{"formula": "GB diffusion of Ag in the Σ5 (210)[001] symmetric tilt GB of fcc Cu", "xc": "RPBE", "remark": "the same calculation in r2SCAN missed its lab check", "Q along [001] (formation + migration) [eV]": 1.02, "Q along [12̄0] (formation + migration) [eV]": 1.02, "activation energy difference relative to bulk diffusion, along the easiest direction [eV]": -0.54, "effective boundary activation energy with segregation, Qgb + E_seg, minus the bulk activation energy (lowest-Q direction) [eV]": -1.03}
{"formula": "Cl diffusion in bulk bcc Mo", "xc": "RPBE", "remark": "the same calculation in r2SCAN missed its lab check", "activation energy of diffusion, Ea, with any defect formation energy included [eV]": 2.99}
{"formula": "GB diffusion of Te in the Σ5 (310)[001] symmetric tilt GB of fcc Ag", "xc": "RPBE", "remark": "the same calculation in r2SCAN missed its lab check", "Q along [001] (formation + migration) [eV]": 0.70, "Q along [13̄0] (formation + migration) [eV]": 0.80, "activation energy difference relative to bulk diffusion, along the easiest direction [eV]": -0.29, "effective boundary activation energy with segregation, Qgb + E_seg, minus the bulk activation energy (lowest-Q direction) [eV]": -0.76}
{"formula": "W self-diffusion along the Σ11 (113)[1-10] symmetric tilt grain boundary in bcc W", "xc": "DFT-PBEsol", "remark": "the same calculation in r2SCAN missed its lab check", "Q along [11̄0] (formation + migration) [eV]": 2.57, "Q along [332̄] (formation + migration) [eV]": 3.07, "activation energy difference relative to bulk diffusion, along the easiest direction [eV]": -2.58}